Calculated properties

An H atom (neighbours Zn at 1.57 Å (which has 2 O), In at 2.09 Å (4 O); nearest O at 2.77 and 2.82 Å) at an O vacancy holding one H (charge -1; as H on metal; the missing O was bonded to 1 In and 2 Zn; nearest metals In at 1.7 Å, Zn at 1.8 Å, Zn at 1.9 Å, Zn at 2.5 Å and Zn at 3.2 Å) in a-InGaZnO4 at a low density of 5.24 g/cm³ was studied in HSE06 on r²SCAN geometries (remark: such values missed their lab check, which had only other elements; a learned potential made the glass; metals trap two of the electrons, and in HSE06 such forms are almost never as stable as charge +1), where its C_Q(²H) equals 0.066 MHz and its electric-field-gradient (EFG) asymmetry η equals 0.26.
An H atom (neighbours Zn at 1.78 Å (which has 3 O), In at 1.88 Å (4 O); nearest O at 2.63 and 2.73 Å) at an O vacancy holding two H (charge 0; as two H on metals; the missing O was bonded to 2 In and 2 Zn; nearest metals In at 2.1 Å, Zn at 2.2 Å, Zn at 2.3 Å, In at 2.3 Å and Zn at 3.3 Å) in amorphous In-Zn mixed oxide with a molar In-to-Zn ratio of 2:1 was studied in HSE06 on r²SCAN geometries (remark: such values missed their lab check, which had only other elements; a learned potential made the glass), where its C_Q(²H) equals 0.061 MHz and its electric-field-gradient (EFG) asymmetry η equals 0.25.
An H atom (neighbours Ga at 1.59 Å (which has 3 O), Ga at 1.93 Å (4 O); nearest O at 2.26 and 2.42 Å) at an O vacancy holding one H (charge -1; as H on metal; the missing O was bonded to 3 Ga; nearest metals Ga at 1.3 Å, Ga at 1.8 Å, Ga at 2.5 Å, Ga at 3.0 Å and Ga at 3.1 Å) in amorphous Ga2O3 (a-Ga2O3) was studied in LAK on r²SCAN geometries (remark: such values missed their lab check, which had only other elements; a learned potential made the glass; metals trap two of the electrons, and in HSE06 such forms are almost never as stable as charge +1), where its C_Q(²H) equals 0.074 MHz and its electric-field-gradient (EFG) asymmetry η equals 0.27.
An H atom (of a hydroxyl; nearest O at 0.967 and 2.22 Å; its O has In at 2.15 Å (which has 5 O), In at 2.22 Å (5 O), In at 2.44 Å (6 O)) at interstitial H (charge -1; as a hydroxyl; nearest metals In at 2.5 Å, In at 2.5 Å, In at 2.6 Å, In at 2.8 Å and In at 2.8 Å) in amorphous In2O3 (a-In2O3) was studied in HSE06 on r²SCAN geometries (remark: such values missed their lab check, which had only other elements; a learned potential made the glass; it may ionize in a larger cell; metals trap two of the electrons, and in HSE06 such forms are almost never as stable as charge +1; includes a lasting rearrangement of the glass), where its C_Q(²H) equals 0.294 MHz and its electric-field-gradient (EFG) asymmetry η equals 0.02.
An H atom (of a hydroxyl; nearest O at 0.978 and 1.81 Å; its O has In at 2.12 Å (which has 5 O), In at 2.18 Å (5 O)) at an O vacancy holding two H (charge +2; as one H on metal and a hydroxyl; the missing O was bonded to 3 In and 1 Zn; nearest metals Zn at 1.9 Å, In at 2.2 Å, In at 2.2 Å, In at 2.7 Å and Zn at 3.3 Å) in amorphous In-Zn mixed oxide with a molar In-to-Zn ratio of 1:1 was studied in HSE06 on r²SCAN geometries (remark: such values missed their lab check, which had only other elements; a learned potential made the glass; the structure isn't a minimum in HSE06), where its C_Q(²H) equals 0.250 MHz and its electric-field-gradient (EFG) asymmetry η equals 0.08.
Within HSE06 on r²SCAN geometries, an H atom (neighbours Ga at 1.61 Å (which has 3 O), Zn at 2.04 Å (4 O), Zn at 2.21 Å (4 O); nearest O at 2.52 and 2.60 Å) at an O vacancy holding two H (charge 0; as two H on metals; the missing O was bonded to 2 Ga and 1 Zn; nearest metals Zn at 1.9 Å, Ga at 1.9 Å, Ga at 2.1 Å, Ga at 3.0 Å and Ga at 3.1 Å) in amorphous mixed oxide of indium, gallium and zinc in the atomic proportions 1:1:4 (remark: such values missed their lab check, which had only other elements; a learned potential made the glass; includes a lasting rearrangement of the glass) is found to have a C_Q(²H) of 0.065 MHz and an electric-field-gradient (EFG) asymmetry η of 0.21.
An H atom (of a hydroxyl; nearest O at 1.000 and 1.63 Å; its O has Zn at 1.97 Å (which has 6 O), Ga at 2.17 Å (5 O), In at 2.22 Å (5 O)) at interstitial H (charge -1; as a hydroxyl; nearest metals Zn at 2.5 Å, Zn at 2.5 Å, Zn at 2.6 Å, Ga at 2.7 Å and In at 2.8 Å) in amorphous mixed oxide of indium, gallium and zinc in the atomic proportions 1:1:2 was studied in r²SCAN (remark: such values missed their lab check, which had only other elements; a learned potential made the glass; metals trap two of the electrons, and in HSE06 such forms are almost never as stable as charge +1; includes a lasting rearrangement of the glass), where its C_Q(²H) equals 0.188 MHz and its electric-field-gradient (EFG) asymmetry η equals 0.03.
An H atom (of a hydroxyl; nearest O at 1.020 and 1.48 Å; its O has In at 2.14 Å (which has 6 O), In at 2.18 Å (6 O), In at 2.22 Å (6 O)) at interstitial H (charge -1; as a hydroxyl; nearest metals Zn at 2.4 Å, Zn at 2.6 Å, Ga at 2.7 Å, In at 2.8 Å and In at 2.8 Å) in amorphous mixed oxide of indium, gallium and zinc in the atomic proportions 4:2:3 was studied in LAK on r²SCAN geometries (remark: such values missed their lab check, which had only other elements; a learned potential made the glass; metals trap two of the electrons, and in HSE06 such forms are almost never as stable as charge +1), where its C_Q(²H) equals 0.142 MHz and its electric-field-gradient (EFG) asymmetry η equals 0.05.